| Formula | Space group | System | Functional | Result | experiment |
|---|---|---|---|---|---|
| ZrTi2Ga5 | I4/mmm | - | DFT-r2SCAN | incompressibility 116 GPa | - |
| La2Rh6P | Fm-3m | (331) surface | DFT-r2SCAN | vacuum work function 3.63 eV | - |
| Cu₂CdGeTe₃S | Cm | - | DFT-HSE06 | calculated lowest direct bandgap 0.83 eV | - |
| In3GaSb4 | I-42m | interstitial N | r2SCAN+rVV10, against HSE06's band edges | donor energy level below the bottom of the conduction band 0.08 eV; acceptor ionisation energy (E_A − E_V) 0.35 eV; distance of the deepest charge transition level from the closer band edge 0.08 eV | - |
| TiSn3O8 | Immm | (001) surface | r2SCAN+rVV10 | semilocal EA 5.28 eV; VBM depth below vacuum (semi-local functional) 7.67 eV | - |
| Ti₇NbN₈ | Fm3̄m | (100) face | r2SCAN+rVV10 | E_surf 1.79 J m⁻² | - |
| La5Ge6 | Cmmm | - | DFT-r2SCAN | incompressibility 68 GPa | - |
| Mg₃Ga₂S₆ | R3̄m | - | DFT-r2SCAN | modulus of rigidity 23 GPa; E 57 GPa | - |
| Sr₅Al₆O₁₄ | Cmc2₁ | - | DFT-r2SCAN | STH level depth 2.37 eV; stabilisation energy of the self-trapped hole relative to the delocalised hole 1.08 eV; O-site self-trapped hole (STH) level above the valence band edge 2.37 eV | - |
| Ag₂HgSiTe₃S | Cm | - | r2SCAN+rVV10 | modulus of rigidity 12 GPa; E 32 GPa | - |
| Y3Ni2In3 | P-62m | - | DFT-r2SCAN | mass per unit volume 6.86 g/cc; decomposition energy (negative if stable) 47 meV/atom; energy of cohesion 4.14 eV atom⁻¹; DOS at the Fermi level 0.65 per eV per atom | - |
| Ce₃NpO₈ | R3̄m | - | DFT-PBEsol | largest {hkl} Wulff area fraction 75 %; flatness of the Wulff construction 1; equilibrium crystal shape (ECS) sphericity Ψ 0.86 | - |
| In₁₇NbSe₂₇ | P1 | - | DFT-r2SCAN | mass per unit volume 5.67 g/cc; decomposition energy (negative if stable) 44 meV/atom; energy of cohesion 3.23 eV atom⁻¹; DOS at the Fermi level 0.08 per eV per atom | - |
| LiUO₃ | R3c | - | DFT-r2SCAN | enthalpy of formation -3.19 eV atom⁻¹ | formation enthalpy -1522.3 kJ/mol (298.15 K) |
| CaMg₈Ni₄ | I4/mmm | (110) face | RPBE | RPBE ΔE_ads(*H) -0.67 eV; RPBE adsorption energy of CO -2.335 eV; ΔE(*H) − ΔE(*CO) (GGA-RPBE) 1.67 eV | - |
| Ni3TeO6 | R3 | neutral O vacancy, O-rich | DFT-r2SCAN | defect formation enthalpy ΔH_f 2.93 eV | - |